We ran DD-r2SCAN on the niobium-vacancy pair (NbHf–VO) in monoclinic hafnium dioxide (at the O site with 4 Hf neighbors (average distance 2.20 Å), spin moment 2 μB in the -1 charge state and 1 μB in the -2 charge state) (remark: the host also self-traps holes; such values missed their lab check) and found that its full width at half maximum of the emission band at 0 K for hole capture at charge -2 is 0.48 eV.